{"formula": "a-InGaZnO4 (low density, 5.24 g/cc)", "case": "96 O atoms, no defects, quench #1", "xc": "HSE06 on r2SCAN geometries", "remark": "such values missed their lab check; a learned potential made the glass", "mean absolute ¹⁷O NQCC (C_Q) over all O nuclei [MHz]": 4.34, "average magnitude of C_Q(¹⁷O) for the 67 O atoms bonded to 3 metals [MHz]": 5.02, "average magnitude of C_Q(¹⁷O) for the 29 O atoms bonded to 4 metals [MHz]": 2.78}